First-principles data

AlBN2 (space group Pmc21) by LDA -> volume per atom 7.9 Å3/atom